Simulation summary

Compound	Space group	System	Method	Remark	Result
antiperovskite Ti3InN	-	Ca dopant on an In site, 1/8 substitution	DFT (LDA)	doubtful: the moment doesn't fit the electron count, so bands are partly filled on this k-mesh	calculated energy gap between occupied and unoccupied states 0.000 eV
La2Pt4GeSi3	P-4m2	neutral La-on-Pt antisite (site 1 of 3), 30-atom cell	DFT-PBEsol	-	DOS within ~0.4 eV of EF 0.453 states/eV per atom
La4InTe3	I4/mmm	(100) surface, 16.0 Å film	DFT-PBEsol	-	surface energy γ 0.6 J/m²
Ca-Zn-Al compound Ca6ZnAl	C2/m, #12	neutral Al vacancy, supercell of 32 atoms	WC	-	DOS within ~0.4 eV of EF 0.904 states/eV per atom